Computed values

| compound | symmetry | theory | result |
|---|---|---|---|
| Sr4Pd4Si3 | C2/c | r2SCAN | electrons per atom (filled shells, Pd 4d) 9.4; band centre from the Fermi level (filled shells, Pd 4d) -3.50 eV; electrons per atom (filled shells, Si 3p) 3.4; band centre from the Fermi level (filled shells, Si 3p) -2.60 eV |
| NaZnInF4 | P21/m | r2SCAN | electrons per atom (filled shells, F 2p) 5.7; band centre from the valence band top (filled shells, F 2p) -3.48 eV |
| MgSn2O3 | Pnma | r2SCAN | electrons per atom (filled shells, Sn 5s) 1.5; band centre from the valence band top (filled shells, Sn 5s) -5.49 eV; electrons per atom (filled shells, Sn 5p) 1.4; band centre from the valence band top (filled shells, Sn 5p) -4.04 eV; electrons per atom (filled shells, O 2p) 5.1; band centre from the valence band top (filled shells, O 2p) -4.38 eV |
| AgIrF7 | Pnma | r2SCAN | electrons per atom (filled shells, Ag 4d) 9.4; band centre from the valence band top (filled shells, Ag 4d) -2.28 eV; electrons per atom (filled shells, Ir 5d) 6.0; band centre from the valence band top (filled shells, Ir 5d) -4.95 eV; electrons per atom (filled shells, F 2p) 5.5; band centre from the valence band top (filled shells, F 2p) -4.16 eV |
| Na2TlSbBr6 | R3 | r2SCAN+rVV10 | electrons per atom (filled shells, Tl 6s) 2.0; band centre from the valence band top (filled shells, Tl 6s) -3.78 eV; electrons per atom (filled shells, Tl 6p) 0.8; electrons per atom (filled shells, Sb 5s) 2.0; band centre from the valence band top (filled shells, Sb 5s) -7.78 eV; electrons per atom (filled shells, Sb 5p) 2.1 |
| BiSb11 | Cm | r2SCAN+rVV10 | electrons per atom (filled shells, Sb 5p) 3.2; band centre from the Fermi level (filled shells, Sb 5p) -3.45 eV |
| AgSbBr6 | P42/m | r2SCAN+rVV10 | electrons per atom (filled shells, Ag 4d) 9.9; band centre from the valence band top (filled shells, Ag 4d) -2.03 eV; electrons per atom (filled shells, Sb 5s) 1.4; band centre from the valence band top (filled shells, Sb 5s) -10.30 eV; electrons per atom (filled shells, Sb 5p) 2.4; electrons per atom (filled shells, Br 4p) 5.3 |
| AcGaAlH | P3m1 | r2SCAN | electrons per atom (filled shells, Ga 4p) 2.4; band centre from the valence band top (filled shells, Ga 4p) -2.09 eV; electrons per atom (filled shells, Al 3p) 1.9; band centre from the valence band top (filled shells, Al 3p) -3.62 eV; electrons per atom (filled shells, H 1s) 1.0; band centre from the valence band top (filled shells, H 1s) -5.32 eV |
| Ba2Sr2Fe4O11 | Cmmm | r2SCAN+U | electrons per atom (filled shells, Ba 5p) 5.9; band centre from the Fermi level (filled shells, Ba 5p) -10.95 eV; electrons per atom (filled shells, Fe 3d) 5.7; band centre from the Fermi level (filled shells, Fe 3d) -6.09 eV; electrons per atom (filled shells, O 2p) 5.2; band centre from the Fermi level (filled shells, O 2p) -2.67 eV |
| SrLa7Cu4Sn4O24 | Pm | r2SCAN | electrons per atom (filled shells, La 5d) 1.1; band centre from the Fermi level (filled shells, La 5d) -3.38 eV; electrons per atom (filled shells, La 4f) 0.2; band centre from the Fermi level (filled shells, La 4f) -2.48 eV; electrons per atom (filled shells, Cu 3d) 9.2; band centre from the Fermi level (filled shells, Cu 3d) -2.61 eV |
| EuHg5 | Cmmm | r2SCAN | electrons per atom (filled shells, Eu 5d) 2.2; band centre from the Fermi level (filled shells, Eu 5d) -3.04 eV; electrons per atom (filled shells, Eu 4f) 6.9; band centre from the Fermi level (filled shells, Eu 4f) -0.48 eV; electrons per atom (filled shells, Hg 5d) 9.9; band centre from the Fermi level (filled shells, Hg 5d) -7.43 eV |
| RhPdZnGa | F-43m | r2SCAN | electrons per atom (filled shells, Ga 4s) 1.2; band centre from the Fermi level (filled shells, Ga 4s) -7.81 eV; electrons per atom (filled shells, Ga 4p) 2.4; band centre from the Fermi level (filled shells, Ga 4p) -4.42 eV |
| K3YIn2O6 | C2/m | r2SCAN | electrons per atom (filled shells, K 3p) 6.0; band centre from the valence band top (filled shells, K 3p) -12.13 eV; electrons per atom (filled shells, Y 4d) 1.2; band centre from the valence band top (filled shells, Y 4d) -2.07 eV; electrons per atom (filled shells, In 5s) 0.6; band centre from the valence band top (filled shells, In 5s) -4.06 eV |
| Rb2CuF5 | P4/mmm | r2SCAN | electrons per atom (filled shells, Rb 4p) 6.0; band centre from the valence band top (filled shells, Rb 4p) -7.36 eV; electrons per atom (filled shells, Cu 3d) 8.7; band centre from the valence band top (filled shells, Cu 3d) -3.36 eV; electrons per atom (filled shells, F 2p) 5.7; band centre from the valence band top (filled shells, F 2p) -1.90 eV |
| NaAgF3 | P21/c | r2SCAN | electrons per atom (filled shells, Ag 4d) 9.3; band centre from the valence band top (filled shells, Ag 4d) -2.64 eV; electrons per atom (filled shells, F 2p) 5.7; band centre from the valence band top (filled shells, F 2p) -3.25 eV |
| NaGeCl3 | P21/c | r2SCAN+rVV10 | electrons per atom (filled shells, Ge 4s) 1.9; band centre from the valence band top (filled shells, Ge 4s) -5.48 eV; electrons per atom (filled shells, Ge 4p) 1.6; electrons per atom (filled shells, Cl 3p) 5.5; band centre from the valence band top (filled shells, Cl 3p) -2.48 eV |